Computed values

compound  case  functional  remark  result
clean Ru(0001)  H2O adsorbed on a full inhibitor layer of 2,2,6,6-tetramethyl-3,5-heptanedione (enol) (bound by Hthd → C11H19O2* + ½ H2; 1.9 per nm²), 1.57 nm² cell  transition-state theory on rev-vdW-DF2//r²SCAN+rVV10  r2SCAN+rVV10 missed its lab check on layers' densities and losses; the reference surface relaxed to a lower form  Arrhenius parameter Ea of molecular desorption at 250 °C 1.09 eV; lg(k_des/s⁻¹), molecular desorption, T = 150 °C 3.9; lg(k_des/s⁻¹), molecular desorption, T = 250 °C 6.4; lg(k_des/s⁻¹), molecular desorption, T = 350 °C 8.1; lg(k_des/s⁻¹), molecular desorption, T = 450 °C 9.3
clean W(110)  methoxo(methyl)bis(methylcyclopentadienyl)hafnium adsorbed on a full inhibitor layer of aniline (bound by aniline → C6H6N* + ½ H2; 2.7 per nm²), 1.48 nm² cell  transition-state theory on rev-vdW-DF2//r²SCAN+rVV10  not checked against measurements; with estimated vibrations  Arrhenius parameter Ea of molecular desorption at 250 °C 0.74 eV; lg(k_des/s⁻¹), molecular desorption, T = 150 °C 9.9; lg(k_des/s⁻¹), molecular desorption, T = 250 °C 11.6; lg(k_des/s⁻¹), molecular desorption, T = 350 °C 12.7
amorphous SiO2 with 4.1 Si-CH3 per nm²  (1-ethyl-1,4-cyclohexadiene)(ethylbenzene)ruthenium adsorbed, 1.45 nm² cell  transition-state theory on ωB97M-V//r²SCAN+rVV10  not checked against measurements; one patch of a glass that a learned potential made; the slab may have a lower form  Arrhenius parameter Ea of molecular desorption at 250 °C 0.73 eV; lg(k_des/s⁻¹), molecular desorption, T = 150 °C 9.5; lg(k_des/s⁻¹), molecular desorption, T = 250 °C 11.2; lg(k_des/s⁻¹), molecular desorption, T = 350 °C 12.4; lg(k_des/s⁻¹), molecular desorption, T = 450 °C 13.1
bare TiN(100) surface  bis(ethylcyclopentadienyl)ruthenium adsorbed on a full inhibitor layer of phenylphosphonic acid (bound by PhPO3H2 → PC6H6O3* + ½ H2; 4.5 per nm²), 1.78 nm² cell  transition-state theory on optB88-vdW//r²SCAN+rVV10  not checked against measurements; its electronic state is in doubt; with estimated vibrations  Arrhenius parameter Ea of molecular desorption at 250 °C 0.86 eV; lg(k_des/s⁻¹), molecular desorption, T = 150 °C 8.0; lg(k_des/s⁻¹), molecular desorption, T = 250 °C 10.0; lg(k_des/s⁻¹), molecular desorption, T = 350 °C 11.3
OH-terminated amorphous HfO2 (6.7 OH nm⁻²)  Si3H8 adsorbed, 1.19 nm² cell  transition-state theory on rev-vdW-DF2//r²SCAN+rVV10  not checked against measurements; one patch of a glass that a learned potential made  Arrhenius parameter Ea of molecular desorption at 250 °C 0.53 eV; lg(k_des/s⁻¹), molecular desorption, T = 150 °C 10.6; lg(k_des/s⁻¹), molecular desorption, T = 250 °C 11.9; lg(k_des/s⁻¹), molecular desorption, T = 350 °C 12.7
clean Cu(111)  (benzene)(1,3-cyclohexadiene)ruthenium adsorbed, 0.88 nm² cell  transition-state theory on rev-vdW-DF2//r²SCAN+rVV10  this method missed its lab check on desorption  Arrhenius parameter Ea of molecular desorption at 250 °C 0.58 eV; lg(k_des/s⁻¹), molecular desorption, T = 150 °C 10.2; lg(k_des/s⁻¹), molecular desorption, T = 250 °C 11.5; lg(k_des/s⁻¹), molecular desorption, T = 350 °C 12.4; lg(k_des/s⁻¹), molecular desorption, T = 450 °C 13.0
amorphous Si3N4 with 4.3 NH2 and 4.3 NH per nm²  bis(N,N'-diisopropylacetamidinato)manganese adsorbed, 2.33 nm² cell  transition-state theory on HSE06-D3(BJ)//r²SCAN+rVV10  not checked against measurements; one patch of a glass that a learned potential made; the adsorbed molecule has a nearly broken bond; the slab has a lower form  Arrhenius parameter Ea of molecular desorption at 250 °C 1.40 eV; lg(k_des/s⁻¹), molecular desorption, T = 150 °C 4.9; lg(k_des/s⁻¹), molecular desorption, T = 250 °C 8.1; lg(k_des/s⁻¹), molecular desorption, T = 350 °C 10.3; lg(k_des/s⁻¹), molecular desorption, T = 450 °C 11.8